Q: What does rev-vdW-DF2 give for the dissociation of adsorbed HF into adsorbed F and H on Mo(110) with 11.6 preadsorbed C atoms per nm² (1.12 nm² surface supercell) (remark: this method missed its lab check on clean surfaces' barriers; the surface itself rearranges; the layer rearranges into a lower form than its reference; the layer has a lower arrangement that the search missed; counts from the reactant's rearranged layer; the search may have missed a lower arrangement of the layer; may include a further rebuilding of the surface)?
A: The reverse activation barrier from the separately adsorbed products is 2.20 eV.

Task: estimate the RPBE//rev-vdW-DF2 result for the reaction Ru(cyclo[C(CHCH3)CHCHCHCH])* → Ru* + cyclo[C(CHCH3)CHCHCHCH]* on Al-terminated RuAl(100) precovered with 7.4 Al per nm² (1.07 nm² cell) (remark: an adsorbed state may be short-lived; a lower path, on which other bonds change too, may exist; only an estimate, as no saddle converged).
Answer: reverse activation barrier from the separately adsorbed products 0.64 eV

Q: What does optB88-vdW//rev-vdW-DF2 give for RuF* → Ru* + F* on O-precovered Ru(0001) (11.8 O/nm²) (1.02 nm² surface supercell) (remark: the same calculation in rev-vdW-DF2 missed its lab check on clean surfaces' barriers; the products may have a lower form, or attract; the top lies below the separated reactants or products)?
A: The reverse activation barrier from the separately adsorbed products is -0.16 eV.

Task: estimate the rev-vdW-DF2 result for the dissociation of adsorbed BH into adsorbed B and H on Rh(111) with 13.9 preadsorbed F atoms per nm² (1.01 nm² surface supercell) (remark: this method missed its lab check on clean surfaces' barriers; an adsorbed atom has sunk below the surface; only an estimate, as no saddle converged).
Answer: reverse activation barrier from the separately adsorbed products 0.52 eV

Q: What does rev-vdW-DF2 give for the reaction Al(Me-amd)* → Al* + Me-amd* on Al-terminated θ-CuAl2(001) precovered with 8.2 N per nm² (1.46 nm² cell, Me-amd: N,N'-dimethylacetamidinate) (remark: this method missed its lab check on clean surfaces' barriers; the surface itself rearranges; the layer rearranges into a higher form than its reference, and a lower one may exist; an adsorbed atom has sunk below the surface; the saddle has no imaginary mode on a rigid slab; the search may have missed a lower arrangement of the layer; may include a further rebuilding of the surface; the barrier may be too low, as DFT didn't follow the whole path; DFT didn't follow the whole path)?
A: The reverse activation barrier from the separately adsorbed products is 1.43 eV.

Task: estimate the RPBE//rev-vdW-DF2 result for the reaction HI* → H* + I* on Si-terminated tetragonal MoSi2(112) precovered with 14.5 O per nm² (1.24 nm² cell) (remark: the surface itself rearranges; the layer has a lower arrangement that the search missed; may include a further rebuilding of the surface; the products may have a lower form, or attract).
Answer: reverse activation barrier from the separately adsorbed products 1.72 eV

Q: What does RPBE//rev-vdW-DF2 give for the decomposition of surface-bound CH4 to surface-bound CH3 and H on Ir(111) with 5.8 coadsorbed I atoms per nm² (1.03 nm² surface supercell)?
A: The reverse activation barrier from the separately adsorbed products is 0.76 eV, the energy of the transition state relative to the gas-phase reactant is 1.44 eV and the energy of the transition state less that on the clean surface, both relative to the gas is 0.44 eV.

Q: What does optB88-vdW//rev-vdW-DF2 give for H loss from adsorbed C2H4 to give CH2CH* and H* on the Al/Sc termination of Al3Sc(111) after preadsorption of 13.8 N atoms nm⁻² (1.16 nm² surface supercell) (remark: the same calculation in rev-vdW-DF2 missed its lab check on clean surfaces' barriers; the surface itself rearranges; the layer rearranges into a higher form than its reference, and a lower one may exist; the layer rearranges into a lower form than its reference; the layer has a lower arrangement that the search missed; the barrier may be too high, as the path starts above the reactants' lowest state; counts from the reactant's rearranged layer; the top may be too high, as its layer is in a higher form than the reactant's; the layer is metastable)?
A: The reverse activation barrier from the separately adsorbed products is 2.36 eV.

Task: estimate the RPBE//rev-vdW-DF2 result for bond scission in SiH3I* yielding SiH3* + I* on TiSi2(111) (Strukturbericht C54, Si-terminated, 15.4 preadsorbed Si* per nm²) (1.36 nm² surface supercell) (remark: the surface itself rearranges; the layer rearranges into a lower form than its reference; the layer is metastable).
Answer: reverse activation barrier from the separately adsorbed products 1.84 eV

Task: estimate the RPBE//rev-vdW-DF2 result for the reaction SiH2Cl2* → SiH2Cl* + Cl* on Ni/Si-terminated NiSi(111) precovered with 2.6 Si per nm² (1.16 nm² cell).
Answer: reverse activation barrier from the separately adsorbed products 1.67 eV and energy of the transition state relative to the gas-phase reactant 1.19 eV

Task: estimate the RPBE//rev-vdW-DF2 result for the reaction SiH2Cl2* → SiHCl2* + H* on Co/Si-terminated CoSi(100) precovered with 8.5 Cl per nm² (1.17 nm² cell) (remark: the surface itself rearranges; the layer rearranges into a higher form than its reference, and a lower one may exist; the products may have a lower form, or attract; getting through the layer probably has a higher barrier; the top lies below the separated reactants or products).
Answer: reverse activation barrier from the separately adsorbed products -0.24 eV